Simulation summary

Compound & Case & Theory & Remark & E_vac − E_VBM [eV] \\
\hline
BiSbSeTe2 & 2D sheet & PBE+D3(BJ) & doubtful & 5.10 \\
gallium sulfide (GaS) & 2D sheet, in-plane ε_xx = ε_yy = +2.4% & DFT-PBE & - & 6.16 \\
BiSbS3 & 2D sheet & HSE06@PBE & - & 6.29 \\
ordered W0.5Mo0.5S2 & 2D sheet, in-plane ε_xx = ε_yy = +4% & DFT-r2SCAN & - & 5.77 \\
GeSc2Te4 & sheet, +2.4% uniaxial strain along a shortest lattice vector, other dimensions held & SCAN & - & 5.56 \\
zirconium tin sulfide (ZrSnS4) & 2D sheet & DFT-PBEsol & - & 6.52 \\
ordered GeSe0.25S1.75 & 2D sheet & DFT-PBE & doubtful & 6.08 \\
ZrSSe & 2D sheet & DFT-r2SCAN & doubtful & 6.28 \\